{"compound": "Cu4SnSb", "space_group": "F-43m", "method": "DFT (r2SCAN)", "reflectance at a wavelength of 450 nm [%]": 68, "reflectance at a wavelength of 550 nm [%]": 72, "reflectance at a wavelength of 633 nm [%]": 71, "reflectance at a wavelength of 650 nm [%]": 70}
{"compound": "tetragonal Ca1 F8 Lu1 Na2", "space_group": "I-4m2, no. 119", "method": "DFT (r2SCAN)", "abs(CQ) for Lu [MHz]": 84.1, "Lu NQR frequency ν_NQR (highest line) [MHz]": 18.0, "electric field gradient Vzz at F [×10²¹ V/m²]": 3.35, "EFG asymmetry parameter η at the F site": 0.27}
{"compound": "V6IrSi", "space_group": "Pm-3", "system": "193Ir Mössbauer spectrum", "method": "DFT (r2SCAN)", "Ir IS vs. Ir metal [mm/s]": 2.52, "iridium quadrupole splitting Δ [mm/s]": 0.00}
{"compound": "orthorhombic Ir1 N2 Ti4", "space_group": "Cmcm, no. 63", "method": "DFT (r2SCAN)", "ωp [eV]": 3.27, "root-mean-square Fermi velocity [×10⁵ m/s]": 3.65, "λ × ρ0 [×10⁻¹⁶ Ω m²]": 17.4, "smallest principal plasma frequency [eV]": 2.35, "maximum plasma frequency [eV]": 3.83, "ρ × λ (best axis) [×10⁻¹⁶ Ω m²]": 13.2}
{"compound": "Ni2TiSn", "space_group": "Fm-3m", "system": "119Sn Mössbauer spectrum", "method": "DFT (r2SCAN)", "isomeric shift of Sn referred to CaSnO3 or SnO2 [mm/s]": 1.20, "tin quadrupole splitting Δ [mm/s]": 0.00}
{"compound": "monoclinic Ba1 Br6 Pa1", "space_group": "C2/m, no. 12", "method": "r2SCAN+rVV10", "number of electrons in occupied 5p states per Ba atom": 6.0, "barium 5p band centre (filled states only, valence band top at zero) [eV]": -13.62, "number of electrons in occupied 6d states per Pa atom": 2.2, "number of electrons in occupied 5f states per Pa atom": 1.8, "protactinium 5f band centre (filled states only, valence band top at zero) [eV]": -1.30, "number of electrons in occupied 4p states per Br atom": 5.4}
{"compound": "tetragonal Au2 O1 Rb4", "space_group": "I4/mmm, no. 139", "method": "DFT (r2SCAN)", "computed Eg^dir [eV]": 0.65, "computed band gap in the presence of spin-orbit coupling [eV]": 0.51}
{"compound": "monoclinic Ni1 Zr2", "space_group": "C2/m, no. 12", "method": "DFT (r2SCAN)", "small-sphere absorption in water over the 400–700 nm range [μm²/μm³]": 14, "small-sphere absorption in water over the 700–1350 nm range [μm²/μm³]": 4.1}
{"compound": "hexagonal Cr1 Mg1 N2", "space_group": "P63/mmc, no. 194", "method": "DFT (r2SCAN)", "highest spin moment in any atom-centred sphere [μB]": 0.94}
{"compound": "orthorhombic S5 Sm2 U1", "space_group": "Pnma, no. 62", "method": "DFT (r2SCAN)", "Nv at room temperature [cm⁻³]": 9.7e+19, "VB1–VB2 splitting in the spin channel of the VBM [eV]": 0.00, "absolute VBM↑–VBM↓ separation [eV]": 1.12}
{"compound": "monoclinic Cl6 Cu3 K1", "space_group": "C2/m, no. 12", "method": "r2SCAN+U", "total magnetic moment per atom [μB per atom]": 0.00}
{"compound": "rhombohedral Cl6 Fr1 Ir1", "space_group": "R-3m, no. 166", "method": "r2SCAN+rVV10", "μ_0M_s [T]": 0.10, "spin polarization at the Fermi level [%]": -100}